Computed values

With HSE06 on r²SCAN+rVV10 geometries, we obtain for zinc blende ZnO co-doped with 16.7% Na and 16.7% Al on the cation sites (fully relaxed, single Zn32Na8Al8O48 SQS) (remark: not checked against measurements) an energy referenced to the wurtzite polymorph of 5.4 meV per formula unit. With DFT (LDA), we obtain for GaN with 4.17% cation-site Sb doping in the layered-hexagonal (h-BN-type) phase, layers held planar (fully relaxed, single Ga46Sb2N48 SQS) (remark: not checked against measurements) an energy referenced to the wurtzite polymorph of 482.6 meV per formula unit. With r²SCAN+rVV10, we obtain for AlN with 16.7% cation-site Sb doping in the layered-hexagonal (h-BN-type) phase, layers held planar (fully relaxed, single Al40Sb8N48 SQS) (remark: not checked against measurements) an energy referenced to the wurtzite polymorph of 276.4 meV per formula unit. Calculations on vacancy-compensated Mg-doped zinc-blende Al0.67Sc0.33N (12.5% of cation sites substituted, 4.17% of N sites vacant) (fully relaxed, single Al26Sc16Mg6N46 SQS) with DFT-PBEsol (remark: not checked against measurements) yield an energy referenced to the wurtzite polymorph of 126.0 meV per formula unit. With HSE06 on r²SCAN+rVV10 geometries, we obtain for cubic rocksalt (B1) GaN with 33.3% dysprosium substitution on the cation sublattice (fully relaxed, single Ga32Dy16N48 SQS) (remark: the same calculation in r2SCAN+rVV10 missed its lab check) an energy referenced to the wurtzite polymorph of 479.5 meV per formula unit. With HSE06 on r²SCAN+rVV10 geometries, we obtain for layered hexagonal (held flat) AlN with Mg on 12.5% of the cation sites and Sn on 12.5% of the cation sites (stress-free, one quasi-random Al36Mg6Sn6N48 cell) (remark: not checked against measurements) an energy referenced to the wurtzite polymorph of 215.3 meV per formula unit. With DFT (r2SCAN), we obtain for Y:AlN (layered hexagonal, held planar, 25 cat.% Y, full dopant columns along [0001]) (σ = 0, Al36Y12N48 supercell) (remark: not checked against measurements) an energy referenced to the wurtzite polymorph of 316.9 meV per formula unit. Calculations on Be-substituted ZnO in the zinc blende structure, with a Be cation site fraction of 50% (fully relaxed, single Zn24Be24O48 SQS) with DFT (r2SCAN) (remark: not checked against measurements) yield an energy referenced to the wurtzite polymorph of -13.5 meV per formula unit.